Calculated properties

RPBE on rescaled rev-vdW-DF2 geometries predicts that substitutional I at the Mo site 3.1 Å below the Si-terminated (112) surface of tetragonal MoSi2 (remark: the same calculation in rev-vdW-DF2 missed its lab check on pure metals; metastable, as a structure with a displaced host atom lies over 1 eV lower) has an E_f(I_Mo) vs. HI(g) − 0.5 H2(g) and solid Mo of 7.17 eV.
RPBE on rescaled rev-vdW-DF2 geometries gives C in place of one Mo atom 5.2 Å below the Mo(111) surface (C relaxes off the site) (remark: the same calculation in rev-vdW-DF2 missed its lab check on pure metals) a substitution energy of C for Mo (C referenced to gas-phase CH4 minus 2 H2, Mo to solid Mo) of 4.12 eV.
RPBE on rescaled rev-vdW-DF2 geometries predicts that Mo-doped stepped Rh(211) (one dopant atom on the Rh site 0.7 Å below the surface) (remark: the same calculation in rev-vdW-DF2 missed its lab check on pure metals) has a reaction energy ΔE for host + Mo(s) → Mo-substituted host + Rh(s) of -0.66 eV and an energy of segregation from the corresponding site 4.5 Å deep to this site (negative if favorable) of 0.16 eV.
rev-vdW-DF2 gives the Si/Ti-terminated (131) surface of C54-structured TiSi2 containing one O-on-Si point defect at a depth of 4.6 Å (axes a < b < c, O relaxes off the site) (remark: this method missed its lab check on pure metals) a substitutional formation energy E_f (μ_O from gaseous H2O minus H2, μ_Si from bulk solid Si) of 1.70 eV.